Calculated properties

Crystal, Functional, Remark, "log10 rate constant (cm3 molecule-1 s-1, 100 °C, high-P limit)", "log10 rate constant (cm3 molecule-1 s-1, 200 °C, high-P limit)", "log10 rate constant (cm3 molecule-1 s-1, 300 °C, high-P limit)", "log10 rate constant (cm3 molecule-1 s-1, 400 °C, high-P limit)"
gas-phase conversion of SiHCl2N(CH3)2 to SiCl3N(CH3)2 via protonolysis by HCl with release of H2, transition-state theory with Eckart tunneling on r2SCAN-D4//ωB97X-D3(BJ), the same calculation in ωB97M-V missed its lab check on rates, -32.2, -28.3, -25.7, -23.8
gas-phase ligand exchange between TaH3Br2 and SiH4 to form TaH4Br and SiH3Br, transition-state theory with Eckart tunneling on r2SCAN-D4//ωB97X-D3(BJ), not checked against measurements, -26.5, -22.7, -20.7, -19.6